Simulation summary

amorphous In-Zn-O with In:Zn = 1:1, In atom (bonded to 6 O; 2.76 Å from the defect) at interstitial H (charge +1; as a hydroxyl; nearest metals Zn at 2.5 Å, Zn at 2.5 Å, Zn at 2.5 Å, In at 2.7 Å and In at 2.8 Å) / r2SCAN (remark: not checked against measurements; a learned potential made the glass; includes a lasting rearrangement of the glass; without the cell's charged background, about 0.2 eV higher per unit of positive charge; with the core hole its sign may differ) / initial-state In 1s core-level binding energy shift relative to the In average in the defect-free film -0.12 eV / ΔE_B(In 1s, initial state) with respect to the same site in the defect-free cell 0.14 eV